formula  symmetry  case  functional  remark  calculated largest spacing between adjacent energy levels near the Fermi level [eV]  calculated occupied-unoccupied gap [eV]
LaIn2BiSe4  P2/m, monoclinic  sulfur replacing selenium (S_Se) (next to 2 Bi, 3 In and 1 La), site fraction 1/16  r²SCAN-L  doubtful: the cells may differ in a second way, such as a distortion that only some of them made, so their differences needn't come from the stated change  0.444  0.444